DFT results

α-cristobalite SiO2(101) with 4.9 single silanols per nm², C atom (in C10H24MoN3; bonded to 3 H and N; one of 2 alike) of the adsorbed product of the step O-H* + Mo(NtBu)2(NMe2)2 → O-Mo(NtBu)2(NMe2)* + HNMe2, coverage 0.61 per nm²
functional: r2SCAN ΔSCF on r2SCAN+rVV10 geometries
remark: its lab check passed, but had no case like this; the product may have lower forms
C 1s core ionization energy (relative to the vacuum level of the surface with no adsorbate, calibrated using one experimental peak): 291.23 eV

bare (0001)-oriented ruthenium surface, C atom (in C6H18N3Ti; bonded to 3 H and N; C-N 1.44 Å) of the adsorbed product of the step Ti(NMe2)4 → Ti(NMe2)3* + NMe2*, surface coverage 0.99 nm⁻²
functional: RPBE ΔSCF on r2SCAN+rVV10 geometries
remark: its lab check passed, but had no case like this; the product may have lower forms; the hole is probably overscreened in this small cell
C 1s binding energy (referenced to the Fermi level, calibrated to one measured line): 285.51 eV